Simulation summary

Calculations on CsCl-type AlCo with WC yield a DOS within ~0.2 eV of E_F of 0.505 states/eV per atom and an average electron speed at the Fermi level of 3.005 10⁵ m/s.
With LDA, we obtain for ClCuMgP (space group R3m) a DOS within ~0.2 eV of E_F of 0.265 states/eV per atom and an average electron speed at the Fermi level of 6.239 10⁵ m/s.
With LDA, we obtain for Ni3Ag3Sn2 (space group P-4m2) (-3% biaxial strain in the (110) plane, other dimensions held) a DOS within ~0.2 eV of E_F of 0.444 states/eV per atom, an E(ε) − E(0) of 29.34 meV/atom and an average of the two in-plane principal stresses (tension taken as positive) of -11.48 GPa.
With revPBE, we obtain for a 2D slab of niobium(IV) telluride a DOS within ~0.2 eV of E_F of 1.034 states/eV per atom.
With SCAN, we obtain for C₂MoNb (space group Pmm2) (-0.5% isotropic strain within the (001) plane) a DOS within ~0.2 eV of E_F of 0.616 states/eV per atom, an average electron speed at the Fermi level of 3.667 10⁵ m/s, an E(ε) − E(0) of 1.122 meV/atom and an average of the two in-plane principal stresses (tension taken as positive) of -3.509 GPa.
With r2SCAN+rVV10, we obtain for Al₂Ge₂Se₅ (space group P3̄m1) (remark: doubtful) a DOS within ~0.2 eV of E_F of 0.031 states/eV per atom.
Calculations on rutile-type rhenium(IV) oxide with PBEsol yield a DOS within ~0.2 eV of E_F of 0.631 states/eV per atom.
Calculations on anti-CdI2-type Ti2O (space group P-3m1) with LDA yield a DOS within ~0.2 eV of E_F of 0.358 states/eV per atom.
With PW91, we obtain for ordered Sn₀.₃₇₅Ge₀.₆₂₅ (space group P3m1) (+0.75% strain applied along the [112̄0] axis) a DOS within ~0.2 eV of E_F of 0.119 states/eV per atom.
With PBE, we obtain for AsBaMnP (space group I4/mmm) (remark: doubtful) a DOS within ~0.2 eV of E_F of 0.278 states/eV per atom.
Calculations on Co₃RhRu₄ (space group Pmm2) (+1% isotropic strain within the (001) plane) with PBEsol yield a DOS within ~0.2 eV of E_F of 1.192 states/eV per atom, a spin polarization near the Fermi level of 0.24 %, a highest spin moment of any atom of 1.074 μB, an E(ε) − E(0) of 4.074 meV/atom and an average of the two in-plane principal stresses (tension taken as positive) of 5.451 GPa.
Calculations on cubic perovskite NbO₃Sr (-0.5% isotropic strain within the (001) plane) with LDA (remark: doubtful) yield a DOS within ~0.2 eV of E_F of 0.245 states/eV per atom.
With PBEsol, we obtain for RuCo3GeSi3 (space group R3) a DOS within ~0.2 eV of E_F of 0.619 states/eV per atom, a spin polarization near the Fermi level of -39.12 % and a highest spin moment of any atom of 0.279 μB.
Calculations on NiCu2Zn (space group P4/mmm) (+1% biaxial strain in the (001) plane) with RPBE yield a DOS within ~0.2 eV of E_F of 0.306 states/eV per atom, an average electron speed at the Fermi level of 6.110 10⁵ m/s, an E(ε) − E(0) of 1.108 meV/atom and an average of the two in-plane principal stresses (tension taken as positive) of 1.506 GPa.
Calculations on Ge₅Sn (space group I4̄m2) (-0.75% strain applied along the [001] axis) with PBEsol yield a DOS within ~0.2 eV of E_F of 0.044 states/eV per atom, an E(ε) − E(0) of 0.346 meV/atom and an applied uniaxial stress (σ > 0 for tension) of -0.562 GPa.
With vdW-DF, we obtain for C₄Ga₃Ru (space group Immm) a DOS within ~0.2 eV of E_F of 0.175 states/eV per atom.
With LDA, we obtain for AsClCuTl (space group P3m1) (under 2 GPa) (remark: doubtful) a DOS within ~0.2 eV of E_F of 0.645 states/eV per atom and an average electron speed at the Fermi level of 3.603 10⁵ m/s.
Calculations on Cl₆NbZr (space group Fm3̄m) with LDA yield a DOS within ~0.2 eV of E_F of 0.615 states/eV per atom.
With PBEsol, we obtain for Al₂CoNi (space group P4/mmm) a DOS within ~0.2 eV of E_F of 0.634 states/eV per atom, an average electron speed at the Fermi level of 3.777 10⁵ m/s, a spin polarization near the Fermi level of -6.27 % and a highest spin moment of any atom of 0.379 μB.
Calculations on MoReSe₄ (space group P6̄m2) with PW91 yield a DOS within ~0.2 eV of E_F of 0.546 states/eV per atom, a spin polarization near the Fermi level of 20.45 % and a highest spin moment of any atom of 0.442 μB.
Calculations on a 2D slab of MoNbSSe₃ with PBEsol yield a DOS within ~0.2 eV of E_F of 0.527 states/eV per atom.
Calculations on HCrSe2 (space group Cmcm) with PBEsol yield a DOS within ~0.2 eV of E_F of 0.140 states/eV per atom, a spin polarization near the Fermi level of 98.69 % and a highest spin moment of any atom of 2.938 μB.
With r2SCAN, we obtain for TaZr (space group P3̄m1) a DOS within ~0.2 eV of E_F of 1.434 states/eV per atom and an average electron speed at the Fermi level of 3.009 10⁵ m/s.
With PBE, we obtain for eta-AuSn₄ (space group Ccce) a DOS within ~0.2 eV of E_F of 0.421 states/eV per atom.
Calculations on mercurous oxide (space group Pn3̄m) with PBEsol (remark: doubtful) yield a DOS within ~0.2 eV of E_F of 0.219 states/eV per atom.
With LDA, we obtain for FeBr2 (space group P42/mnm) (remark: not the ground state) a DOS within ~0.2 eV of E_F of 1.333 states/eV per atom, a spin polarization near the Fermi level of -99.87 % and a highest spin moment of any atom of 3.429 μB. In experiments on FeBr2 (hexagonal, P-3m1), the ordered moment is 4.4 μB (for Fe, neutron diffraction).
With LDA, we obtain for CuIn₂ (space group Fm3̄m) (using the AuIn₂ cell parameters) a DOS within ~0.2 eV of E_F of 0.369 states/eV per atom and an average electron speed at the Fermi level of 12.23 10⁵ m/s.
With WC, we obtain for Ag₂Al₃Ni (space group P4/mmm) (-0.75% isotropic strain within the (001) plane) a DOS within ~0.2 eV of E_F of 0.305 states/eV per atom.
With PBEsol, we obtain for CSi₃ (space group R3m) (under 10 GPa) a DOS within ~0.2 eV of E_F of 0.241 states/eV per atom and an average electron speed at the Fermi level of 9.315 10⁵ m/s.
Calculations on C₃Si₃Sn₂Ta₂ (space group R3m) with LDA yield a DOS within ~0.2 eV of E_F of 0.546 states/eV per atom.
Calculations on AlFeLa₂O₆ (space group P4/mmm) (under 3 GPa) with PBEsol yield a DOS within ~0.2 eV of E_F of 0.251 states/eV per atom, a spin polarization near the Fermi level of -57.37 % and a highest spin moment of any atom of 2.047 μB.
Calculations on Li2NbOsO6 (space group R3) with LDA yield a DOS within ~0.2 eV of E_F of 0.596 states/eV per atom.